DFT results

crystal; space group; system; theory; remark; result
Ba2GeP2; P21/c; sulfur incorporated on the phosphorus sublattice (S(P)), atomic position 4e: 0.24, 0.6, 0.66; r2SCAN+rVV10 with HSE06 band edges; -; "unpaired electron count at charge +1 0.00; unpaired electron count at charge 0 1; unpaired electron count at charge -1 0.00"
zircon scandium vanadate; -; chromium incorporated on the scandium sublattice (Cr(Sc)); r2SCAN with HSE06 band edges; -; "unpaired electron count at charge +3 0.00; unpaired electron count at charge +2 1; unpaired electron count at charge +1 2; unpaired electron count at charge 0 3; unpaired electron count at charge -1 4"
C6H2PO2F5; P21; fluorine vacancy (V(F)), Wyckoff position 2a (0.21, 0.46, 0.24); r2SCAN+rVV10 with HSE06 band edges; -; "unpaired electron count at charge 0 1; unpaired electron count at charge -1 0.00"
BaAsSe3; P21/c; nitrogen incorporated on the selenium sublattice (N(Se)), atomic position 4e: 0.13, 0.19, 0.95; r2SCAN+rVV10 with HSE06 band edges; -; "unpaired electron count at charge +1 0.00; unpaired electron count at charge 0 1; unpaired electron count at charge -1 0.00"
MgCd3Te4; Amm2; chromium incorporated on the magnesium sublattice (Cr(Mg)); r2SCAN+rVV10 with HSE06 band edges; -; "unpaired electron count at charge +1 3; unpaired electron count at charge 0 4; unpaired electron count at charge -1 5"
brannerite-type zinc metavanadate; -; zinc self-interstitial (Zn(i)); r2SCAN with HSE06 band edges; further charges may be stable; "unpaired electron count at charge +2 0.00; unpaired electron count at charge +1 1"
YAG garnet; -; hafnium incorporated on the yttrium sublattice (Hf(Y)); r2SCAN with HSE06 band edges; further charges may be stable; "unpaired electron count at charge +1 0.00; unpaired electron count at charge 0 1"
YInF6; Fm-3m; magnesium incorporated on the indium sublattice (Mg(In)); r2SCAN with HSE06 band edges; further charges may be stable; "unpaired electron count at charge 0 1; unpaired electron count at charge -1 0.00"
alpha-strontium cyanamide; Pnma; nitrogen self-interstitial (N(i)); r2SCAN with HSE06 band edges; -; "unpaired electron count at charge +1 0.00; unpaired electron count at charge 0 1; unpaired electron count at charge -1 0.00; unpaired electron count at charge -2 1; unpaired electron count at charge -3 0.00"
CaMg2Bi2; P-3m1; lanthanum incorporated on the calcium sublattice (La(Ca)); r2SCAN+rVV10 with HSE06 band edges; further charges may be stable; "unpaired electron count at charge +1 0.00; unpaired electron count at charge 0 1"
CdGeAsP; Cc; oxygen incorporated on the phosphorus sublattice (O(P)); r2SCAN with HSE06 band edges; -; "unpaired electron count at charge +1 0.00; unpaired electron count at charge 0 1; unpaired electron count at charge -1 0.00"
alpha-potassium bifluoride; I4/mcm; sodium incorporated on the potassium sublattice (Na(K)); r2SCAN with HSE06 band edges; -; "unpaired electron count at charge +1 1; unpaired electron count at charge 0 0.00"
Mg3CdTe4; P-4m2; lithium incorporated on the magnesium sublattice (Li(Mg)), crystallographic site 2f, (x, y, z) = (0.5, 0.5, 0.25); r2SCAN+rVV10 with HSE06 band edges; further charges may be stable; "unpaired electron count at charge 0 1; unpaired electron count at charge -1 0.00"
Ga2Al2As2O9; Pbam; O vacancy, site 2c at 0 0.5 0; r2SCAN with HSE06 band edges; -; "unpaired electron count at charge +2 0.00; unpaired electron count at charge 0 0.00; unpaired electron count at charge -1 1; unpaired electron count at charge -2 0.00"
Mg2(BO3)F; Pnma; boron vacancy (V(B)); r2SCAN with HSE06 band edges; -; "unpaired electron count at charge +2 1; unpaired electron count at charge +1 0.00; unpaired electron count at charge -1 0.00; unpaired electron count at charge -2 1; unpaired electron count at charge -3 0.00"
GaAl3O6; R-3; oxygen self-interstitial (O(i)); r2SCAN with HSE06 band edges; further charges may be stable; "unpaired electron count at charge +2 0.00; unpaired electron count at charge +1 1; unpaired electron count at charge 0 0.00; unpaired electron count at charge -2 0.00"